DFT results

Q: What does r2SCAN with semicore states give for an O atom (bonded to 2 In, 1 Ga and 1 Zn at 1.98 to 2.30 Å) in amorphous In-Ga-Zn oxide (In:Ga:Zn = 2:1:3) (defect-free, quenched sample 3) (remark: such values missed their lab check; a learned potential made the glass)?
A: The ¹⁷O quadrupole coupling constant (C_Q) is -2.62 MHz.

Task: estimate the r²SCAN result for an O atom (bonded to 1 In, 1 Ga and 2 Zn; 3.82 Å from the defect) at an O vacancy (charge 0; the missing O was bonded to 2 In, 1 Ga and 1 Zn; nearest metals In at 1.8 Å, Zn at 1.9 Å, In at 2.3 Å, Zn at 3.2 Å and Ga at 3.2 Å) in amorphous indium gallium zinc oxide with an atomic ratio of In:Ga:Zn = 1:3:2 (remark: such values missed their lab check; a learned potential made the glass; includes a lasting rearrangement of the glass).
Answer: ¹⁷O quadrupole coupling constant (C_Q) -2.32 MHz and asymmetry parameter η of the electric field gradient tensor 0.61